First-principles data

With PBEsol on r2SCAN geometries, we obtain for NbSi₂ (P6₂22, #180) a formation energy from the elements of -0.7 eV per atom. In experiments on it, the formation enthalpy is -138.1 kJ/mol (hexagonal, 298 K).